Calculated properties

## KLuO2 in P63/mmc, hexagonal
HSE06 results
calculated band gap: 5.41 eV

## Ga5NAs4 in I-4m2, tetragonal
GW (G₀W₀@r2SCAN) results
calculated band gap: 0.81 eV

## Rb2Cs2ThO4 in C2/m, monoclinic
PBEsol results
calculated band gap: 1.69 eV

## TiVGe4 in F222, orthorhombic
HISS results
calculated band gap: 0.00 eV

## Pb4MgSe2Te3 in R3m
HSE06 results
calculated band gap: 0.92 eV

## Mg4Cu3In in P4/mmm
SCAN+rVV10 results
calculated band gap: 0.00 eV

## RbCdBiI6 in P312, trigonal, at a pressure of 3 GPa
DD-PBE0 results
calculated band gap: 3.81 eV

## IrPtSi in F-43m, cubic
HSE06 results
calculated band gap: 0.00 eV

## TaRhNiAu in I-4m2, tetragonal
r2SCAN results
calculated band gap: 0.00 eV

## NaLiCdI4 in P2/m, monoclinic
HSE06 results
calculated band gap: 3.31 eV

## ordered Sc0.5Al0.5N in R-3m, rhombohedral, at a pressure of 12 GPa
DD-r2SCANH results
calculated band gap: 1.90 eV

## hexagonal magnesium boronitride, -1.5% (0001) biaxial strain
r2SCAN results
calculated band gap: 2.00 eV

## K2Pb2S3 in C2/m, monoclinic
HSE06 results
calculated band gap: 1.89 eV

## CsMgCuSe2 in Cmme
DD-RSH-CAM results
calculated band gap: 4.39 eV

## PbZn3Se3Te in P3m1
PBEsol results
calculated band gap: 0.56 eV

## hexagonal InGaO3, +0.8% (11-20) biaxial strain
HSE06 results
calculated band gap: 3.17 eV
experimental value: unstrained InGaO3 (β-Ga2O3 type, C2/m): band gap = 3.3 eV (approximate)